Calculated properties

4H-SiC (P63mc), Sb substituting for Si (site 1 of 2), 1 in 16
functional: LDA
remark: doubtful: it includes the strain energy of another functional's geometry
substitution energy E_sub: 5.16 eV

Ga2N5Sc2Y (R-3m), point defect H_{i}^0, 30-atom supercell
functional: PBEsol
calculated max. energy gap near E_F: 0.957 eV
calculated E_gap (HOMO-LUMO): 0.000 eV

AlCu2Ni (F-43m)
functional: EAM (force field)
bulk modulus: 110 GPa

MgO6Zn5 (Cm)
functional: PBE
volume: 12.3 Å3/atom

ordered AlP0.5As0.5 (Cm), point defect Ga_{Al} (next to 1 As and 3 P), biaxial ε_∥ = -3.6% in (11-20) ({110} in cubic indices), 1/18 substitution
functional: PBEsol
a: 6.581 angstrom
unit-cell parameter b: 4.046 angstrom
unit-cell edge length c: 6.583 angstrom
average of the 4 shortest interatomic distances from the doping site: 2.372 angstrom
per-atom volume change ΔV/V_0: -0.063 %

cubic tricesium hexafluoroaluminate, (110) face, film thickness 13.0 Å
functional: r2SCAN
mean nearest-neighbour distance: 2.151 angstrom
separation of the film's two opposite outermost atomic planes: 11.85 angstrom
min. internuclear distance: 1.780 angstrom

O2Rb2Sn (P2_12_12_1), (100) face, film thickness 8.8 Å
functional: HSE06+D3(BJ)
calculated band gap: 2.34 eV

AlN (F-43m), (110) surface, 10.8 Å film
functional: PBE
calculated band gap: 2.64 eV
experimental value: bulk AlN (zinc blende, F-43m): band gap 5.34 eV (indirect)

alpha-gallia, (0001) face, film thickness 9.0 Å
functional: PBEsol
ionization potential: 6.94 eV

MoSi6VW (Fmm2), (100) face, film thickness 6.7 Å
functional: PBE
DOS near E_F (about ±0.2 eV): 0.861 states/eV per atom

C2HfNb (P-6m2), (11-20) face, film thickness 9.6 Å
functional: PBEsol
vacuum work function: 3.75 eV

Si4Ge3C (P-43m)
functional: SevenNet-l3i5 (machine-learned potential)
volume: 18.7 Å3/atom